DFT results

Compound; Symmetry; Functional; Result
HfZr3O8; Immm; SevenNet-l3i5 (machine-learned potential); bulk modulus 199 GPa
VW4Si10; I4/mmm; PBE; "lattice constant a 3.210 Å; lattice constant c 39.28 Å; density 8.754 g/cm³; mean distance to the nearest neighbour 2.584 Å; shortest distance from W to its first shell of neighbours 2.609 Å; longest distance from W to its first shell of neighbours 2.669 Å"